Simulation summary

We ran r2SCAN on Cu3Ni3Se8 [R-3m] and found that its spin wave stiffness D is 1320 meV Å² and its Aex is 3.6 pJ/m. We ran r2SCAN on Ba3BiO6 [R-3] and found that its spin wave stiffness D is 733 meV Å² and its Aex is 1.6 pJ/m. We ran r2SCAN on BaPdAsO6 [P312] and found that its spin wave stiffness D is 276 meV Å² and its Aex is 0.85 pJ/m. When K3CdCr2Cl9 [P-3m1] is calculated with r2SCAN, the spin wave stiffness D is 292 meV Å² and the Aex is 2.5 pJ/m. When NiBO3 [R-3c] is calculated with r2SCAN, the spin wave stiffness D is 571 meV Å² and the Aex is 5.4 pJ/m. We ran r2SCAN on La2MgAlO6 [R-3] and found that its spin wave stiffness D is 846 meV Å² and its Aex is 2.9 pJ/m. When Co3Al4 [R-3m] is calculated with r2SCAN, the spin wave stiffness D is 520 meV Å² and the Aex is 7.3 pJ/m. We ran r2SCAN+U on RbEu2Cl6 [P-31m] and found that its spin wave stiffness D is 2.7 meV Å² and its Aex is 0.05 pJ/m. When BaScO3 [Pm-3m] is calculated with r2SCAN, the spin wave stiffness D is 1040 meV Å² and the Aex is 5.7 pJ/m. When K2NiPt3O6 [R-3m] is calculated with r2SCAN, the spin wave stiffness D is 140 meV Å² and the Aex is 1.1 pJ/m. When CsIrCl6 [R-3m] is calculated with r2SCAN, the spin wave stiffness D is 337 meV Å² and the Aex is 1.2 pJ/m. When Li5PtO5 [C2/m] is calculated with r2SCAN, the spin wave stiffness D is 236 meV Å² and the Aex is 0.91 pJ/m. When VCoNi2 [P4/mmm] is calculated with r2SCAN, the spin wave stiffness D is 6850 meV Å² and the Aex is 7.0 pJ/m. We ran r2SCAN on 6H-BaRuO3 [P63/mmc] and found that its spin wave stiffness D is 109 meV Å² and its Aex is 1.3 pJ/m. We ran r2SCAN on FeTi3S6 [R-3] and found that its spin wave stiffness D is 830 meV Å² and its Aex is 4.3 pJ/m. We ran r2SCAN on VMn [Pm-3m] (remark: may be wrong, to judge by measurements) and found that its spin wave stiffness D is 19200 meV Å² and its Aex is 62 pJ/m.